a free-standing (001) film of 4 cation layers cut from tetragonal (P42/nmc) HfO2, indexed on a 3.6 × 3.6 × 5.2 Å cell, with 2 × (O replaced by 2 F) on each face per 25 Å² cell by r²SCAN+rVV10 (remark: not checked against measurements; the film left that phase as it relaxed, and what it became depends on the search) -> average bond length d_avg of surface O coordinated to 3 metal atoms 2.08 Å, mean QTAIM charge of surface O with 3 nearest-neighbour cations -1.31 e
a free-standing (011) film of 8 cation layers cut from monoclinic (P21/c) Hf0.5Zr0.5O2, Hf and Zr in alternate planes, with 1 × (3 O replaced by 2 N) on each face per 38 Å² cell by r²SCAN+rVV10 (remark: not checked against measurements) -> average metal–oxygen bond distance for O bonded to 3 cations on the side with the higher vacuum level 2.15 Å, mean QTAIM charge of O coordinated by 3 cations at the surface with the higher vacuum level -1.35 e
Pbcn TiO2 (110) slab model (α-PbO2 prototype, 4 cation layers, no substrate), indexed in a 4.5 × 5.5 × 4.9 Å basis, double-sided H2O adsorption, 3 per side per 35 Å² cell by r²SCAN+rVV10 (remark: not checked against measurements; some molecules are loosely bound and turn easily; sensitive to the arrangement of H) -> average metal–oxygen bond distance for O bonded to 3 cations on the side with the higher vacuum level 1.97 Å, mean QTAIM charge of O coordinated by 3 cations at the surface with the higher vacuum level -1.18 e, mean bond distance of OH attached to 1 cation on the side with the higher vacuum level 1.87 Å, average Bader charge of OH bonded to 1 cation on the surface with the higher vacuum level -0.57 e, average cation–OH bond length for OH coordinated to 2 cations on the higher-vacuum-level face 2.00 Å, average Bader charge of OH bonded to 2 cations on the surface with the higher vacuum level -0.61 e
unsupported w-ZnO(0001) film (P6_3mc, 6 cation layers), 2×2 slab, Cl⁻ on the positive side and H⁺ on the negative side, each at a coverage of 1 per 36 Å² by r²SCAN+rVV10 (remark: not checked against measurements) -> average metal–oxygen bond distance for O bonded to 3 cations at the negatively poled surface 1.87 Å, average net Bader charge of O with 3 cation neighbors at the P− surface -1.23 e, average bond length of OH coordinated to 3 cations on the negatively polarized surface 2.03 Å, mean Bader charge on OH bonded to 3 cations at the negative polar face -0.64 e